formula & space group & theory & result \\
\hline
Cl$_{7}$In$_{3}$U & Cm, no. 8 & r²SCAN+U & nearest-neighbour U–Cl distance 2.61 Å; nearest-neighbour In–Cl distance 2.88 Å \\
CHLiO2 & C2/c & r²SCAN+rVV10 & nearest-neighbour H–C distance 1.11 Å; nearest-neighbour C–O distance 1.25 Å; nearest-neighbour Li–O distance 1.91 Å \\
F$_{6}$FePa & Immm, no. 71 & r²SCAN+U & nearest-neighbour Fe–F distance 2.05 Å; nearest-neighbour Pa–F distance 2.19 Å \\
LiCuPdO4 & Imma & r²SCAN & nearest-neighbour Li–O distance 1.97 Å; nearest-neighbour Cu–O distance 1.98 Å; nearest-neighbour Pd–O distance 2.00 Å \\